Computed values

Q: What does r2SCAN+rVV10 give for cubic PbZrO3?
A: The median optical transition energy is 6.253 eV.